Simulation summary

compound  method  remark  shortest adsorbate-surface Ta-Ta bond length [Å]  nearest surface Al distance from adsorbate Ta [Å]  nearest surface Al distance from adsorbate F [Å]  tantalum–carbon bond length in the adsorbate [Å]  C–C bond length in the adsorbate [Å]  largest Ta-F bond length inside the adsorbate [Å]
Ta(C2H5)F4 adspecies on the Al termination of Al3Ta(110)  rev-vdW-DF2  some starts fell apart, so it may be short-lived  2.71  2.95  1.81  2.21  1.54  2.19